- C54-type TiSi2(001), clean and reconstructed, after F adsorption at 0.6 nm⁻², reaction HF(g) → F(surface) + 1/2 H2(g), 1.57 nm² supercell: RPBE//r²SCAN+rVV10 (remark: not checked against measurements; a rebuilt layer, which a real surface needn't reach) mean reaction energy (from zero up to this coverage) -1.24 eV
- cubic zinc(II) sulfide (ZnS) [F-43m], Li substituting for Zn at an undissociated screw dislocation, Burgers vector 1/2⟨110⟩, line along ⟨110⟩, core structure: shuffle set, in the middle of a six-membered ring, one defect per 15.2 Å of line: r²SCAN distance from Li to its nearest atom (in the bulk, charge -1) 2.36 Å, Löwdin charge of Li (in the bulk, charge -1) 0.61 e
- the gas-phase protolysis SiH2Cl2 + H2 → SiH3Cl + HCl: transition-state theory with Eckart tunneling on CCSD(T)//ωB97X-D3(BJ) (remark: the same calculation in ωB97M-V missed its lab check on rates) log10 of the rate constant in cm³ molecule⁻¹ s⁻¹ (100 °C, high-pressure limit) -43.7, log10 of the rate constant in cm³ molecule⁻¹ s⁻¹ (200 °C, high-pressure limit) -36.9, log10 of the rate constant in cm³ molecule⁻¹ s⁻¹ (300 °C, high-pressure limit) -32.5, log10 of the rate constant in cm³ molecule⁻¹ s⁻¹ (400 °C, high-pressure limit) -29.4
- fluorine interstitial in low-density a-InGaZnO4 with a density of 4.75 g cm⁻³, site where it relaxes to a fluoride ion in charge state -1, F coordinated to two In atoms at 2.10 and 2.23 Å, E_F at the CBM, relative to ½F2: HSE06 (remark: a learned potential made the glass; not checked against measurements; one site in one model; includes a lasting rearrangement of the glass) formation energy (charge -1) -3.87 eV
- non-crystalline In–Ga–Zn oxide with [In]:[Ga]:[Zn] = 5:1:6, O atom (bonded to 3 In and 1 Zn; 3.81 Å from the defect) at an O vacancy holding one H (charge -1; as H on metal; the missing O was bonded to 2 In and 1 Ga; nearest metals Ga at 1.6 Å, In at 1.7 Å, In at 2.4 Å, Zn at 3.3 Å and Zn at 3.7 Å): r²SCAN (remark: not checked against measurements; a learned potential made the glass; it may ionize in a larger cell; metals trap two of the electrons, and in HSE06 such forms are almost never as stable as charge +1; without the cell's charged background, about 0.2 eV higher per unit of positive charge; with the core hole its sign may differ) initial-state O 1s binding-energy shift (relative to its element's mean in the defect-free film) 0.18 eV, initial-state O 1s binding-energy shift (relative to the same atom without the defect) 0.03 eV
- gallium(III) phosphide (GaP), V_P-H_i complex, charge 0, atom: Ga with 1 H at 1.90 Å and 3 P at 2.32 to 2.41 Å, 1.9 Å from the defect: PBEsol ΔSCF on r²SCAN geometries (remark: such values missed their lab check, which had only other elements; one k-point can split like atoms by about 0.3 eV) core-level Ga 2p binding-energy shift (relative to the perfect crystal) 0.29 eV
- Si dangling bond back-bonded to three O atoms near the interface of SiO2 on Si0.5Ge0.5(001) strained to Si, 3.6 Å into the amorphous SiO2 from interface 2, total charge 0, reaction: Si-H + HCl → Si-Cl + H2: r²SCAN (remark: one path at one site in one model; not checked against measurements) energy of the initial state relative to the neutral passivated site alone and HCl in the gas -0.08 eV, energy of the transition state relative to the neutral passivated site alone and HCl in the gas 1.50 eV, reaction energy from separated reactants to separated products -0.87 eV
- N_O with added H near the a-Al2O3/a-InGaZnO4 interface, 0.2 angstroms inside the InGaZnO4 (amorphous) from interface 1: r²SCAN (remark: one site in one model; includes a wider rearrangement of the stack; its depth differs with its charge; the passivant doesn't stay bonded at the defect; an unsure charge correction; not checked against measurements) passivation reaction energy (negative if exothermic) exchanging atoms with H2 molecules (Fermi level at mid-gap of amorphous InGaZnO4) -1.11 eV
- F⁻-assisted H2O2 oxidation of the Ge–H bond in GeH3-H in water, 3 additional explicit water molecules, 1 M preassociated etchant, single-step oxidation: ωB97M-V/C-PCM//B3LYP-D4 (remark: this method missed its lab check; the change with temperature is unreliable; probably too high, as this functional overestimates saddles with a long O-O bond; ωB97M-V's barriers for Ge and SiGe are far above those from measured etch rates) log10 of the Eyring rate per bond in s⁻¹ (80 °C, 1 mol/L of preassociated etchant) -14.3
- amorphous Ga-Zn oxide (Ga:Zn = 1:1), Zn atom (with a share of the trapped electrons; neighbours O at 1.85 and 2.33 Å; nearest metal Ga at 2.40 Å; 2.17 Å from the defect) at an O vacancy holding one H (charge -1; as H on metal; the missing O was bonded to 2 Ga and 1 Zn; nearest metals Ga at 1.7 Å, Ga at 2.0 Å, Zn at 2.2 Å, Ga at 3.6 Å and Ga at 3.6 Å): r²SCAN (remark: not checked against measurements; a learned potential made the glass; metals trap two of the electrons; without the cell's charged background, about 0.2 eV higher per unit of positive charge; with the core hole its sign may differ) initial-state Zn 1s binding-energy shift (relative to its element's mean in the defect-free film) 1.04 eV, initial-state Zn 1s binding-energy shift (relative to the same atom without the defect) 0.27 eV
- gallium zinc oxide (amorphous, 1 Ga per 5 Zn), O atom (bonded to 4 Zn; 3.16 Å from the defect) at an O vacancy holding one H (charge +1; as H on metal; the missing O was bonded to 2 Ga and 1 Zn; nearest metals Ga at 1.7 Å, Zn at 2.0 Å, Ga at 2.9 Å, Zn at 3.1 Å and Ga at 3.4 Å): LAK on r²SCAN geometries (remark: such values missed their lab check; a learned potential made the glass) quadrupole coupling C_Q of ¹⁷O 2.11 MHz
- initially clean Si(100)-p(2×2) buckled-dimer surface with F at a coverage of 8.5 × 10¹⁴ cm⁻², one impact of a neutral 25 eV Ar atom, incident at 0° to the surface normal, trajectory 0.78 Å from F (height 1.4 Å above the top) and 0.24 Å from Si (depth 0.1 Å below the top), 0 K slab, snapshot at peak projectile force: r²SCAN+rVV10 on r²SCAN geometries (remark: not checked against measurements; one trajectory, not a mean) potential energy (relative to the slab at rest and the projectile far away) 7.27 eV
- amorphous Al2O3/amorphous SiO2 heterostructure, Al atom (bonded to 1 H at 1.68 Å and 4 O at 1.78 to 1.96 Å; bonded to the added H; 1.6 Å into the amorphous Al2O3 from the interface) at interstitial H (charge -1; 2.2 Å into the amorphous Al2O3 from the interface) in a stack: HSE06 ΔSCF (remark: atoms' shifts narrowly missed their lab check; one small model of the interface; includes a wider rearrangement of the stack; the frozen core made Al's shifts 12% off in test molecules) core-level Al 2p binding-energy shift (relative to the mean line inside the amorphous Al2O3 without the defect) -0.18 eV
- 12.5 cat% Al-doped polar orthorhombic ZrO2 (Pca21) with charge-compensating vacancies on 3.12% of the oxygen sites and dopants sequentially filling neighboring cation layers perpendicular to the c axis, unstressed Zr28Al4O62 supercell, single-domain, long axis labelled 1, positive 3 along the polarization relative to the fluorite parent phase: r²SCAN+rVV10 (remark: not checked against measurements; the polar phase is strongly distorted) piezoelectric constant d33,f of a clamped film (along c) -2.93 pm/V
- alpha-cristobalite SiO2 (101) surface carrying 4.9 × 10¹⁴ single silanols/cm², band of the rock of CH3 bonded to C (the 3rd highest in wavenumber of 3 such; one mode per cell) at the reacting site after the step O-H* + Mo(NtBu)2(NMe2)2 → O-Mo(NtBu)2(NMe2)* + HNMe2, 1.6 nm² surface cell: rev-vdW-DF2 (remark: such values missed their lab check in r2SCAN+rVV10; the product may have lower forms; less sure, as it couples to atoms that were held) harmonic wavenumber 551 cm-1
- hydrogen–oxygen-vacancy complex in the vicinity of the Si(001)–SiO2 interface, 1.1 angstroms inside the SiO2 (amorphous) from interface 1: r²SCAN (remark: one site in one model; not checked against measurements) passivation reaction energy (negative if exothermic) exchanging atoms with H2 molecules (Fermi level at mid-gap of Si) 0.60 eV